1. AgAl3 (space group P21/m): GGA-PBEsol density of states within about 0.2 eV of the Fermi level 0.351 states/eV per atom